| compound | case | functional | remark | result |
|---|---|---|---|---|
| a-InGaZnO (In:Ga:Zn = 1:1:4) | O atom (bonded to 4 Zn; 3.11 Å from the defect) at interstitial H (charge -1; as H on metal; nearest metals Zn at 1.6 Å, Zn at 1.8 Å, Zn at 2.7 Å, Zn at 3.0 Å and Ga at 3.1 Å) | LAK on r2SCAN geometries | such values missed their lab check; a learned potential made the glass; usually not the lowest form at this charge | quadrupole coupling C_Q of ¹⁷O -2.61 MHz |
| indium substituting for aluminum at the Σ5 (310)[001] symmetric tilt grain boundary in θ-CuAl₂ | solute on the Al site 3.5 Å away from the interface plane, boundary area of 0.91 nm² per solute atom | r2SCAN meta-GGA | not checked against measurements | segregation energy from a substitutional site in bulk CuAl2 (negative if bound) -0.01 eV |
| bare wurtzite ZnO(101̄0) | ordered monolayer of the phosphonic acid C11H25O4P (R-PO(OH)2 → RPO3H* + H*, R = 11-hydroxyundecyl, H* on a surface anion) | BEEF-vdW on rev-vdW-DF2 geometries | this kind of calculation missed its lab check; at one density or more, a proton has passed between the heads, so the equation gives their average form; at one density or more, protons moved, so the layer isn't quite the equation's product | packing density with the lowest energy per molecule (out of 2.39, 2.98 and 3.98) 2.98 molecules/nm² |
| amorphous In-Ga oxide (In:Ga = 1:2) | In atom (bonded to 5 O; to 6 O without the defect; 3.21 Å from the defect) at an O vacancy (charge +2; the missing O was bonded to 3 Ga; nearest metals Ga at 2.1 Å, Ga at 2.4 Å, Ga at 2.5 Å, In at 3.2 Å and Ga at 3.3 Å) | HSE06 on r2SCAN geometries | such values missed their lab check, which had only other elements; a learned potential made the glass | quadrupole coupling C_Q of ¹¹⁵In -391 MHz |
| Ni(CH2CHCH2)2 adsorbed on Ni-terminated δ-Ni2Si(100) (axes b < a < c) precovered with 8.6 SiCl per nm² | 1.05 nm² cell | optB88-vdW//rev-vdW-DF2 | the same calculation in rev-vdW-DF2 missed its lab check on clean surfaces; the layer has a lower arrangement that the search missed | adsorption energy (negative if bound) -0.67 eV |
| Ga monomer on Ir(100) | - | DFT (PBEsol) | the same calculation in r2SCAN+rVV10 missed its lab check on barriers | hopping diffusion barrier in the easiest direction 0.881 eV; barrier for exchange with a surface atom 1.634 eV |
| N_Si–H complex near the SiO₂/Si(001) interface (model 2) | at a depth of 0.8 Å in amorphous SiO₂ from interface 1 | HSE06 hybrid DFT | one site in one model; includes a wider rearrangement of the stack; its rebonding leaves an atom further out short of a bond; its depth differs with its charge; not checked against measurements | passivation reaction energy (negative if exothermic) exchanging atoms with H2 molecules (Fermi level at mid-gap of Si) -1.62 eV |
| gas-phase dissociative ionization e⁻ + Pd(OH)(dmap) → Pd(OH)⁺ + dmap + 2 e⁻ | dmap: 1-dimethylamino-2-propoxo | PBE0-D3(BJ)//ωB97X-D3(BJ) | not checked against measurements; the double hybrid and the other functionals disagree | thermochemical threshold energy at 0 K 11.78 eV |
| Si-N bond-breaking reaction in wet etching of silicon nitride by aqueous F⁻ (cluster model SiF₃-N(SiH₃)₂) | no further explicit solvent waters, etchant at 1 M, associative pathway | LC-ωPBE-D3(BJ)/SMD//B3LYP-D4 | this method missed its lab check; rough, as its top isn't a saddle; with so few waters the barrier may be far off; ωB97M-V's Si-N barriers are far below those from measured etch rates | Gibbs energy barrier at 25 °C (largest rise from the reactants or any minimum reached first) 178.3 kJ/mol; log10 of the Eyring rate per bond in s⁻¹ (25 °C, 1 mol/L of etchant) -18.4 |
| alpha-gallium mononitride | defect pair of magnesium replacing gallium and calcium replacing gallium, charge 0, spin 1, about C1 symmetry, nucleus: N with 2 Ga at 1.93 Å, 1 Mg at 2.09 Å and 1 Ca at 2.23 Å, with the most spin | PBEsol on HSE06 geometries | - | isotropic ¹⁴N hyperfine coupling a 6.96 MHz; axial ¹⁴N hyperfine coupling b (A∥ = a + 2b) 12.0 MHz; quadrupole coupling eQVzz/h of ¹⁴N 2.33 MHz; net spin on the atom (in its Voronoi cell) 0.531 electrons |
| bare Mo(110) | band of the symmetric C-H stretch of CH3 bonded to Al (one mode per cell) at the reacting site after the step AlHMe2 → AlMe2* + H*, 1.1 nm² cell | DFT (PBEsol) | the product may have lower forms | mean length of the stretching bonds 1.104 Å |
| [Bi(C₃H₄N₂)(H₂O)₇]^3+ + C₃H₄N₂ <=> [Bi(C₃H₄N₂)₂(H₂O)₆]^3+ + H₂O (aqueous) | ligand, in any protonation state: imidazole | ωB97M-V/SMD//B3LYP-D4 with no outer waters | this method missed its lab check; the method's mean absolute error on like measurements is 9.3 log units | log10 of the binding constant at 25 °C 2.4; standard Gibbs energy of reaction at 25 °C -13.6 kJ/mol |